DFT results

Q: What does r²SCAN give for the neutral point defect V_{Mn} in Ba2MnS3 (Pnma, no. 62) (supercell of 48 atoms) (remark: not the ground state)?
A: The net spin moment of the cell is 33 μB and the largest spin moment on one atom is 4.270 μB.

Q: What does r²SCAN give for the neutral point defect V_{Te} (site 2 of 2) in Fr3SeTe (P3, no. 143) (supercell of 30 atoms) (remark: doubtful: the moment doesn't fit the electron count, so bands are partly filled on this k-mesh)?
A: The net spin moment of the cell is 1 μB and the largest spin moment on one atom is 0.018 μB.

Task: estimate the PBEsol result for a neutral N vacancy in OsCd2C6N6 (P-31m) (30-atom cell).
Answer: net spin moment of the cell 1 μB and largest spin moment on one atom 0.265 μB

Q: What does r²SCAN give for the point defect Cd_{Al} (site 2 of 3) in Al3In2N6Sc (Cm, no. 8) (1 out of 9)?
A: The net spin moment of the cell is 0.999 μB and the largest spin moment on one atom is 0.228 μB.

Q: What does PBEsol+SOC give for the neutral point defect V_{Ca} in CaS5Sn2 (Pmmn, no. 59) (supercell of 32 atoms)?
A: The net spin moment of the cell is 1.998 μB, the largest spin moment on one atom is 0.282 μB and the largest orbital moment on one atom, in size is 0.007 μB.

Task: estimate the r²SCAN result for the point defect N_{O} (site 3 of 6) in O6Sc2VZn (P1, no. 1) (1 out of 18).
Answer: net spin moment of the cell 2 μB and largest spin moment on one atom 0.795 μB

Q: What does r²SCAN give for Sn substituting for As in Ga4P2AsSb (P2221) (1 in 4) (remark: doubtful)?
A: The net spin moment of the cell is 0.321 μB and the largest spin moment on one atom is 0.052 μB.

Task: estimate the LDA+U result for the point defect W_{Mo} (site 2 of 2) in Cu3Mo2O9 (P-1, no. 2) (1 out of 4).
Answer: net spin moment of the cell 6 μB and largest spin moment on one atom 0.684 μB

Task: estimate the PBEsol result for the neutral point defect V_{Br} (site 1 of 2) in Br6Na2TlY (R3, no. 146) (supercell of 40 atoms).
Answer: net spin moment of the cell 1 μB and largest spin moment on one atom 0.135 μB

Q: What does r²SCAN give for the point defect Fe_{Rh} (site 2 of 2) in As2RhSi3 (P1, no. 1) (1 out of 6)?
A: The net spin moment of the cell is 1 μB and the largest spin moment on one atom is 1.347 μB.

Task: estimate the AK13 result for the point defect Mn_{Au} (site 2 of 2) in Au3O6Tl (C2/m, no. 12) (1 out of 9).
Answer: net spin moment of the cell 4.001 μB and largest spin moment on one atom 3.778 μB

Q: What does PBEsol give for Pd substituting for Sc in thortveitite (Sc2Si2O7) (C2/m) (10% Pd)?
A: The net spin moment of the cell is 1 μB and the largest spin moment on one atom is 0.572 μB.